| Compound | System | Method | Minimum C-O distance [Å] | Minimum O-H distance [Å] | Minimum C-H distance [Å] | Shortest C-C distance [Å] | Minimum C-F distance [Å] |
|---|---|---|---|---|---|---|---|
| gaseous (CF3)2CHOH⁻ | doublet, rearranged, anion of: hexafluoroisopropanol | ωB97X-D3(BJ) | 1.333 | 1.359 | 1.116 | 1.547 | 1.330 |